PBEsol on r2SCAN geometries gives Al substituted at the Pd position in non-crystalline Pd₈₀Si₂₀ (mean of the per-site values) (remark: the same calculation in r2SCAN missed its lab check; a learned potential made the glass; some hops end in hardly any well; some hops differ from the host atom's; sites were chosen for an easy hop of the host's atom) a Q − Q_self for the vacancy hop, with Pd as the self-diffusing atom (barrier difference less binding) of -0.03 eV.
RPBE on r2SCAN geometries predicts that Cu substituted at the Pd position in non-crystalline Pd₈₀Si₂₀ (mean of the per-site values) (remark: the same calculation in r2SCAN missed its lab check; a learned potential made the glass; some hops differ from the host atom's; sites were chosen for an easy hop of the host's atom) has a Q − Q_self for the vacancy hop, with Pd as the self-diffusing atom (barrier difference less binding) of 0.00 eV.